Calculated properties

| crystal | system | theory | remark | ²⁷Al quadrupolar coupling constant [MHz] | integrated spin magnetization in the atom's Voronoi volume [electrons] |
|---|---|---|---|---|---|
| θ-Al2O3 | V_Al, charge 0, spin 3/2, on the Al site with 4 O at a mean 1.77 Å, about C2 symmetry, nucleus: Al with 6 O at 1.82 to 1.95 Å, part of the defect, 3.58 Å from the atom with the most spin | r²SCAN on HSE06 geometries | the ground state is unsure | 5.98 | -0.009 |